When trigonal CrF6W (P312) is calculated with r2SCAN+U, the maximum local moment m_max is 2.37 Bohr magnetons, the magnetic polarization J is 0.00 T and the energy by which FM order is favored over the best competing order is -12 meV per magnetic atom. When VFe (Pm-3m) is calculated with GGA-PBE, the maximum local moment m_max is 1.16 Bohr magnetons, the magnetic polarization J is 0.39 T, the Fermi-level spin polarization magnitude is 64 % and the energy by which FM order is favored over the best competing order is 13 meV per magnetic atom. Measurements on it find an ordered moment of 0.91 μB (for Fe, ordered alloy, average Fe moment) and a saturation moment per atom of 0.49 μB (CuZn type, 0 K, ordered state). When TiMn6Ge6 (P6/mmm) is calculated with r²SCAN, the maximum local moment m_max is 2.43 Bohr magnetons, the magnetic polarization J is 0.84 T, the Fermi-level spin polarization magnitude is 14 % and the energy by which FM order is favored over the best competing order is 4 meV per magnetic atom. When Ba2Cu2ThO6 (I4/mmm) is calculated with r²SCAN, the maximum local moment m_max is 0.54 Bohr magnetons, the magnetic polarization J is 0.00 T, the Fermi-level spin polarization magnitude is 0.0 % and the energy by which FM order is favored over the best competing order is -74 meV per magnetic atom. When TlCuO3 (R3c) is calculated with r²SCAN, the maximum local moment m_max is 0.79 Bohr magnetons, the magnetic polarization J is 0.00 T and the energy by which FM order is favored over the best competing order is -139.5 meV per magnetic atom. We ran r2SCAN+rVV10 on MnGeTe3 (R3m) and found that its maximum local moment m_max is 3.77 Bohr magnetons, its magnetic polarization J is 0.28 T, its Fermi-level spin polarization magnitude is 72 % and its energy by which FM order is favored over the best competing order is 6 meV per magnetic atom. We ran r²SCAN on rhombohedral Li2O6OsRu (R3) and found that its maximum local moment m_max is 1.15 Bohr magnetons, its magnetic polarization J is 0.00 T and its Fermi-level spin polarization magnitude is 91 %. We ran r²SCAN on orthorhombic CCo2Gd2Ge (Immm) (remark: the magnetic order is undecided) and found that its maximum local moment m_max is 7.03 Bohr magnetons, its magnetic polarization J is 0.00 T, its Fermi-level spin polarization magnitude is 0.0 % and its energy by which FM order is favored over the best competing order is -2 meV per magnetic atom. When tetragonal FePTa4 (I422) is calculated with r²SCAN, the maximum local moment m_max is 1.65 Bohr magnetons, the magnetic polarization J is 0.00 T, the Fermi-level spin polarization magnitude is 0.0 % and the energy by which FM order is favored over the best competing order is -62 meV per magnetic atom. When monoclinic Cu3K2O4 (C2/m) is calculated with r²SCAN (remark: the magnetic order is undecided), the maximum local moment m_max is 0.42 Bohr magnetons, the magnetic polarization J is 0.06 T, the Fermi-level spin polarization magnitude is 52 % and the energy by which FM order is favored over the best competing order is 0.0 meV per magnetic atom. We ran r2SCAN+U on rhombohedral MgNiO6Tc2 (R-3) (remark: the magnetic order is undecided) and found that its maximum local moment m_max is 1.65 Bohr magnetons, its magnetic polarization J is 0.22 T and its energy by which FM order is favored over the best competing order is -150 meV per magnetic atom. We ran r²SCAN on VCr3N (P4/mmm) and found that its maximum local moment m_max is 2.17 Bohr magnetons, its magnetic polarization J is 0.33 T and its Fermi-level spin polarization magnitude is 19 %.